Q: What does r2SCAN+rVV10 give for the reaction Si-H + H2S → Si-SH + H2 of one molecule with one Si-H bond in hydrogenated amorphous silicon nitride (a-SiN:H, 20 at.% H, Si44N62H26 supercell) (at one 1.47 Å bond picked as typical, with the attacked Si bonded to 1 H and 3 N, and the leaving H to 1 Si, before the molecule comes) (remark: the glass is a bond-switching model)?
A: The net atomic charge on the attacked Si (Bader) is 2.98 e and the Bader charge on the leaving H atom is -0.67 e.

Q: What does r2SCAN+rVV10 give for the reaction Si-O + NH3 → Si-NH2 + H-O of one molecule with one Si-O bond in Si4O5N2 with an amorphous structure (at one 1.62 Å bond picked as typical, with the attacked Si bonded to 3 O and 1 N, and the leaving O to 2 Si at an angle of 124° to the bond, in the product) (remark: a learned potential made the glass; other bonds change too; the attacked bond doesn't fully break)?
A: The net atomic charge on the attacked Si (Bader) is 3.21 e, the Bader charge on the leaving O atom is -1.46 e, the Bader charge of the nitrogen from the molecule is -1.64 e and the QTAIM charge of the transferred H atom is 0.64 e.

Q: What does r2SCAN+rVV10 give for the reaction Si-N + H2S → Si-SH + H-N of one molecule with one Si-N bond in hydrogenated amorphous silicon carbonitride (a-SiCN:H, 39 at.% H, Si36N22C28H54 cell) (at one 1.79 Å bond picked for a low product, with the attacked Si bonded to 4 N, and the leaving N to 3 Si at angles of 112° and 127° to the bond, before the molecule comes) (remark: the glass is a bond-switching model)?
A: The net atomic charge on the attacked Si (Bader) is 3.08 e and the Bader charge on the leaving N atom is -2.32 e.

Q: What does r2SCAN+rVV10 give for the reaction Si-O + H2O → Si-OH + H-O of one molecule with one Si-O bond in densified glassy SiO2 (at one 1.64 Å bond picked for a low product, with the attacked Si bonded to 4 O, and the leaving O to 2 Si at an angle of 123° to the bond, in the product) (remark: the glass is a bond-switching model)?
A: The net atomic charge on the attacked Si (Bader) is 3.26 e, the Bader charge on the leaving O atom is -1.48 e, the Bader charge of the oxygen from the molecule is -1.47 e and the QTAIM charge of the transferred H atom is 0.67 e.

Task: estimate the r2SCAN+rVV10 result for the reaction Si-O + H2 → Si-H + H-O of one molecule with one Si-O bond in phosphorus-doped oxide (PSG) with 1 P per 8 Si (Si32P4O74 cell) (at one 1.63 Å bond picked for a low product, with the attacked Si bonded to 4 O, and the leaving O to 2 Si at an angle of 156° to the bond, with the molecule beside it, before it reacts) (remark: the glass is a bond-switching model).
Answer: net atomic charge on the attacked Si (Bader) 3.27 e, Bader charge on the leaving O atom -1.64 e, Bader charge on the attacking H atom of the molecule 0.00 e and QTAIM charge of the transferred H atom 0.00 e

Q: What does r2SCAN+rVV10 give for the reaction Si-H + NH3 → Si-NH2 + H2 of one molecule with one Si-H bond in non-crystalline SiC hydrogenated to 42 at.% H (cell formula Si40C44H60) (at one 1.49 Å bond picked as typical, with the attacked Si bonded to 1 H, 2 C and 1 Si, and the leaving H to 1 Si, in the product) (remark: the glass is a bond-switching model)?
A: The net atomic charge on the attacked Si (Bader) is 1.74 e and the Bader charge of the nitrogen from the molecule is -1.58 e.

Q: What does r2SCAN+rVV10 give for the reaction Si-O + H2O → Si-OH + H-O of one molecule with one Si-O bond in organosilicate glass (SiCOH) with CH2 as a quarter of its bridges (modelled as Si32C16O48H32) (at one 1.63 Å bond picked for a low transition state, with the attacked Si bonded to 4 O, and the leaving O to 2 Si at an angle of 134° to the bond, with the molecule beside it, before it reacts) (remark: the glass is a bond-switching model)?
A: The net atomic charge on the attacked Si (Bader) is 3.27 e, the Bader charge on the leaving O atom is -1.64 e, the Bader charge of the oxygen from the molecule is -1.23 e and the QTAIM charge of the transferred H atom is 0.60 e.

Task: estimate the r2SCAN+rVV10 result for the reaction Si-O + H2 → Si-H + H-O of one molecule with one Si-O bond in organosilicate glass (SiCOH) with two methyl groups to three Si (modelled as Si27C18O45H54) (at one 1.64 Å bond picked for a low transition state, with the attacked Si bonded to 3 O and 1 C, and the leaving O to 2 Si at an angle of 127° to the bond, before the molecule comes) (remark: the glass is a bond-switching model).
Answer: net atomic charge on the attacked Si (Bader) 3.14 e and Bader charge on the leaving O atom -1.64 e

Q: What does r2SCAN+rVV10 give for the reaction Si-C + H2O → Si-OH + H-C of one molecule with one Si-C bond in amorphous Si42C10O64 cell representing H-free SiOC with 9 at.% C (at one 1.87 Å bond picked as typical, with the attacked Si bonded to 2 O and 2 C, and the leaving C to 4 Si at angles of 101°, 105° and 127° to the bond, before the molecule comes) (remark: the glass is a bond-switching model)?
A: The net atomic charge on the attacked Si (Bader) is 3.01 e and the Bader charge on the leaving C atom is -2.78 e.

Task: estimate the r2SCAN+rVV10 result for the reaction Si-Si + HF → Si-F + H-Si of one molecule with one Si-Si bond in SiOₓ glass (x = 1.75, simulated as Si40O70) (at one 2.32 Å bond picked as typical, with the attacked Si bonded to 3 O and 1 Si, and the leaving Si to 2 O and 2 Si at angles of 106°, 106° and 117° to the bond, at the transition state) (remark: the glass is a bond-switching model; other bonds change too).
Answer: net atomic charge on the attacked Si (Bader) 3.06 e, Bader charge on the leaving Si atom 1.99 e, Bader charge of the fluorine from the molecule -0.73 e and QTAIM charge of the transferred H atom -0.49 e

Q: What does r2SCAN+rVV10 give for the reaction Si-O + H2O → Si-OH + H-O of one molecule with one Si-O bond in MgSiO3 with an amorphous structure (at one 1.71 Å bond picked for a low product, with the attacked Si bonded to 4 O, and the leaving O to 2 Si and 1 Mg at angles of 112° and 112° to the bond, with the molecule beside it, before it reacts) (remark: a learned potential made the glass; other bonds change too)?
A: The net atomic charge on the attacked Si (Bader) is 3.22 e, the Bader charge on the leaving O atom is -1.67 e, the Bader charge of the oxygen from the molecule is -1.39 e and the QTAIM charge of the transferred H atom is 0.66 e.

Q: What does r2SCAN+rVV10 give for the reaction Si-N + HCl → Si-Cl + H-N of one molecule with one Si-N bond in amorphous SiOCN with 11 at.% H (Si40O40N18C10H14 model) (at one 1.74 Å bond picked as typical, with the attacked Si bonded to 3 O and 1 N, and the leaving N to 1 H and 2 Si at angles of 107° and 139° to the bond, at the transition state) (remark: the glass is a bond-switching model; the attacked bond doesn't fully break)?
A: The net atomic charge on the attacked Si (Bader) is 3.21 e, the Bader charge on the leaving N atom is -1.81 e, the Bader charge of the chlorine from the molecule is -0.57 e and the QTAIM charge of the transferred H atom is 0.43 e.

Q: What does r2SCAN+rVV10 give for the reaction Si-O + H2O → Si-OH + H-O of one molecule with one Si-O bond in SiOₓ glass (x = 1.5, simulated as Si44O66) (at one 1.63 Å bond picked as typical, with the attacked Si bonded to 4 O, and the leaving O to 2 Si at an angle of 156° to the bond, at the transition state) (remark: the glass is a bond-switching model)?
A: The net atomic charge on the attacked Si (Bader) is 3.26 e, the Bader charge on the leaving O atom is -1.54 e, the Bader charge of the oxygen from the molecule is -1.43 e and the QTAIM charge of the transferred H atom is 0.66 e.

Task: estimate the r2SCAN+rVV10 result for the reaction Si-O + H2O → Si-OH + H-O of one molecule with one Si-O bond in borosilicate glass with a 4:15 molar ratio of boron to silicon (model composition Si30B8O72) (at one 1.63 Å bond picked for a low transition state and for a low product, with the attacked Si bonded to 4 O, and the leaving O to 1 B and 1 Si at an angle of 137° to the bond, in the product) (remark: the glass is a bond-switching model).
Answer: net atomic charge on the attacked Si (Bader) 3.26 e, Bader charge on the leaving O atom -1.46 e, Bader charge of the oxygen from the molecule -1.46 e and QTAIM charge of the transferred H atom 0.66 e

Task: estimate the r2SCAN+rVV10 result for the reaction Si-OH + HCl → Si-Cl + H2O of one molecule with one Si-OH bond in amorphous SiO2 with one OH group to six Si (modelled as Si36O75H6) (at one 1.62 Å bond picked for a low transition state, with the attacked Si bonded to 4 O, and the leaving O to 1 H and 1 Si at an angle of 118° to the bond, with the molecule beside it, before it reacts) (remark: the glass is a bond-switching model).
Answer: net atomic charge on the attacked Si (Bader) 3.25 e, Bader charge on the leaving O atom -1.47 e, Bader charge of the chlorine from the molecule -0.38 e and QTAIM charge of the transferred H atom 0.37 e

Task: estimate the r2SCAN+rVV10 result for the reaction Si-H + H2 → Si-H + H2 of one molecule with one Si-H bond in hydrogenated a-Si containing 10 atomic percent hydrogen (represented by H12Si108) (at one 1.49 Å bond picked for a low transition state, with the attacked Si bonded to 2 H and 2 Si, and the leaving H to 1 Si, before the molecule comes) (remark: a learned potential made the glass).
Answer: net atomic charge on the attacked Si (Bader) 1.36 e and Bader charge on the leaving H atom -0.65 e

Task: estimate the r2SCAN+rVV10 result for the reaction Si-O + NH3 → Si-NH2 + H-O of one molecule with one Si-O bond in Al2SiO5 with an amorphous structure (at one 1.61 Å bond picked for a low transition state, with the attacked Si bonded to 4 O, and the leaving O to 1 Si and 1 Al at an angle of 122° to the bond, with the molecule beside it, before it reacts) (remark: a learned potential made the glass; other bonds change too).
Answer: net atomic charge on the attacked Si (Bader) 3.23 e, Bader charge on the leaving O atom -1.62 e, Bader charge of the nitrogen from the molecule -1.40 e and QTAIM charge of the transferred H atom 0.46 e

Q: What does r2SCAN+rVV10 give for the reaction Si-CH3 + NH3 → Si-NH2 + CH4 of one molecule with one Si-CH3 bond in methyl-terminated OSG (SiCOH) with Me/Si ≈ 0.33 (Si30C10O55H30 cell) (at one 1.83 Å bond picked as typical, with the attacked Si bonded to 3 O and 1 C, and the leaving C to 3 H and 1 Si at angles of 109°, 111° and 112° to the bond, with the molecule beside it, before it reacts) (remark: the glass is a bond-switching model)?
A: The net atomic charge on the attacked Si (Bader) is 3.16 e, the Bader charge on the leaving C atom is -0.83 e, the Bader charge of the nitrogen from the molecule is -1.18 e and the QTAIM charge of the transferred H atom is 0.38 e.

Q: What does r2SCAN+rVV10 give for the reaction Si-CH3 + HF → Si-F + CH4 of one molecule with one Si-CH3 bond in organosilicate glass (SiCOH) with one methyl group to each Si (modelled as Si22C22O33H66) (at one 1.84 Å bond picked as typical, with the attacked Si bonded to 3 O and 1 C, and the leaving C to 3 H and 1 Si at angles of 110°, 111° and 112° to the bond, before the molecule comes) (remark: the glass is a bond-switching model)?
A: The net atomic charge on the attacked Si (Bader) is 3.16 e and the Bader charge on the leaving C atom is -0.74 e.

Task: estimate the r2SCAN+rVV10 result for the reaction Si-O + H2 → Si-H + H-O of one molecule with one Si-O bond in fluorinated silica glass (SiOF) at 7 at.% F (simulated as Si36F8O68) (at one 1.62 Å bond picked as typical, with the attacked Si bonded to 4 O, and the leaving O to 2 Si at an angle of 150° to the bond, with the molecule beside it, before it reacts) (remark: the glass is a bond-switching model).
Answer: net atomic charge on the attacked Si (Bader) 3.28 e, Bader charge on the leaving O atom -1.64 e, Bader charge on the attacking H atom of the molecule 0.03 e and QTAIM charge of the transferred H atom -0.03 e

Task: estimate the r2SCAN+rVV10 result for the reaction Si-O + H2 → Si-H + H-O of one molecule with one Si-O bond in BPSG with an atomic ratio B:P:Si = 3:2:14 (modeled as Si28B6P4O75) (at one 1.62 Å bond picked as typical, with the attacked Si bonded to 4 O, and the leaving O to 2 Si at an angle of 136° to the bond, before the molecule comes) (remark: the glass is a bond-switching model).
Answer: net atomic charge on the attacked Si (Bader) 3.26 e and Bader charge on the leaving O atom -1.63 e

Task: estimate the r2SCAN+rVV10 result for the reaction Si-C + NH3 → Si-NH2 + H-C of one molecule with one Si-C bond in hydrogenated amorphous silicon carbonitride (SiCN:H) with 21% H (modelled as Si46N32C26H28) (at one 1.9 Å bond picked as typical, with the attacked Si bonded to 2 N and 2 C, and the leaving C to 2 H and 2 Si at angles of 107°, 110° and 112° to the bond, with the molecule beside it, before it reacts) (remark: the glass is a bond-switching model; other bonds change too).
Answer: net atomic charge on the attacked Si (Bader) 2.82 e, Bader charge on the leaving C atom -1.37 e, Bader charge of the nitrogen from the molecule -1.51 e and QTAIM charge of the transferred H atom 0.47 e